First-principles data

| Compound | Space group | System | Theory | Remark | Substitutional energy [eV] |
|---|---|---|---|---|---|
| BeHg6Te7 | R3 | Cd substituting for Hg (site 1 of 2), 1 in 12 | SevenNet-l3i5 (machine-learned potential) | - | -0.6 |
| LaCu7O12 | Im-3 | Zn replacing Cu (Zn_Cu) (6-fold site), 1/14 substitution | r2SCAN | - | -1.3 |
| WV2O6 | P42/mnm | Au substituting for W, 1 in 4 | r2SCAN | doubtful | 6.5 |
| RbH2SeI | Pmma | Na replacing Rb (Na_Rb), 1/8 substitution | HSE06 | - | 0.7 |
| LaPd6Bi | P4/mmm | Ni replacing Pd (Ni_Pd) (next to 4 La and 8 Pd), 1/24 substitution | MACE-MPA-0 (machine-learned potential) | - | 1.1 |
| TiSn3S6Te2 | P3m1 | P substituting for S (site 3 of 6), 1 in 24 | PET-OMAD-S (machine-learned potential) | doubtful: it includes the strain energy of another functional's geometry | 1.6 |
| In5Ga2As7 | Cm | Zn replacing In (Zn_In) (site 4 of 5), 1/15 substitution | r2SCAN | - | 0.6 |
| Mo9Pt2Ag | P2/m | Nb replacing Mo (Nb_Mo) (site 2 of 4), 1/18 substitution | r2SCAN+rVV10+SOC | doubtful: it includes the strain energy of another functional's geometry | -0.3 |
| ilmenite-type ZnSnO3 | - | Nb replacing Zn (Nb_Zn), 1/8 substitution | HSE06 | - | 0.3 |
| alpha-W | - | Sb substitutional (Sb_W), 1/32 substitution | r2SCAN+rVV10 | doubtful | 1.8 |
| TaW3S4Se4 | Cm | Sb replacing Se (Sb_Se) (site 4 of 4), 1/8 substitution | r2SCAN+D3(BJ) | - | 2.2 |
| Nb2S | C2/m | N replacing S (N_S) (site 1 of 2), 1/12 substitution | PBEsol | - | 1.4 |